First-principles data

A surface Ti atom (bonded to H and 5 N; 0.1 Å above the adsorbate-free surface's top heavy atom) beside reacted HCl (split into Cl (on Ti) and H (on Ti)) on bare TiN(100) (coverage 0.86 per nm²) was studied in RPBE ΔSCF on r2SCAN+rVV10 geometries (remark: its lab check passed, but had no case like this; other products may be lower), where its ΔE_B(Ti 2p3/2) relative to the substrate line equals 0.20 eV.